DFT results

formula	space group	theory	calculated VBM–CBM gap [eV]
C14H10N2O5Zn	P2/c	HSE	2.87
La3Fe2Ge2N3	I4/mmm	HSE	0.00
GeNi3S2Se2	C2	HSE	0.86
LiLa4AuO8	Cmmm	HSE	3.37
C3Ti3V	Cmcm	r²SCAN	0.00
AlBaIrO6	P312	HSE	1.27
AsInO4	I41/amd	HSE	3.86
Cl6KMgMn	C2/c	r2SCAN+U+rVV10	0.69
C7H7BrO2	P21	r2SCAN+rVV10	4.73
bilayer Ruddlesden–Popper La3Ni2O7	Cmcm	HSE	0.00
F7HgTlZr	Cmcm	HSE	5.41
AgCl6Mo	P-1	HSE	0.25